According to DD-r²SCANH with spin-orbit coupling, Li$_3$Ta$_3$OS$_2$F$_{12}$ (#85) has an offset of the lowest direct gap above the band gap computed with DD-r²SCANH of 0.02 eV.